DFT results

With PBEsol, we obtain for Mg1 Ru2 Ta1 [P4/mmm] a cell volume per atom of 15.1 A^3/atom. With HSE06, we obtain for O1 Zr3 [R-3c] ((11-20) plane strained biaxially by +3%) a DOS near E_F (about ±0.2 eV) of 0.285 states/eV per atom, a total energy per atom referenced to zero strain of 21.34 meV/atom and an average in-plane stress (σ_xx + σ_yy)/2 (tensile > 0) of 5.203 GPa. Calculations on spinel NiRh2S4 with r²SCAN yield a cell volume per atom of 16.2 A^3/atom. Calculations on Ir1 Se3 Y4 [Cmmm] with optB88-vdW yield a DOS near E_F (about ±0.2 eV) of 0.680 states/eV per atom. With PBEsol, we obtain for MnTiVS4 [Cm] a unit cell dimension a of 12.21 angstrom, a cell length b of 3.240 angstrom, a c-axis lattice parameter of 5.819 angstrom, a mass density of 4.514 g cm⁻³, an average nearest-neighbour interatomic distance of 2.313 angstrom and a β (conventional cell) of 115.7 deg. Calculations on O3 Pb1 Pt1 [Cmcm] with MACE-MPA-0+D3(BJ) (machine-learned potential) yield a ΔE_f of -0.93 eV per atom. Calculations on F4 Tl2 V1 [I4/mmm] with r²SCAN yield a DOS near E_F (about ±0.2 eV) of 0.166 states/eV per atom, a spin polarization near the Fermi level of 81.32 % and a largest single-site spin moment (m_max) of 2.643 μB. Calculations on Cd2FeHgTe4 [Pmm2] with PBEsol+DMFT yield a max. long-lived d moment (PM state) of 3.865 μB and a largest instantaneous d-electron local moment of 3.889 μB. With HSE06+D3(BJ), we obtain for C18H8N4O2 [C2/m] (at p = 1 GPa) (remark: doubtful) a CBM effective mass of 1.29 m_0. With r²SCAN, we obtain for Ag1 Fe1 O6 Ta1 [P312] a DOS near E_F (about ±0.2 eV) of 0.317 states/eV per atom, a spin polarization near the Fermi level of 42.02 % and a largest single-site spin moment (m_max) of 2.560 μB. Calculations on Sn1 Ti3 [Pmmn] with PET-MAD-S 1.6 (machine-learned potential) yield a cell volume per atom of 18.0 A^3/atom. With GFN1-xTB (tight binding), we obtain for Cd1 Pb3 Se4 [R-3m] an elastic stiffness coefficient c44 of 33.09 GPa, a ν_H of 0.346, an aggregate compressional wave velocity V_P of 3.553 km/s, a S-wave velocity of the polycrystalline material of 1.725 km/s and an elastic-constant Debye temperature T_D of 195.6 K.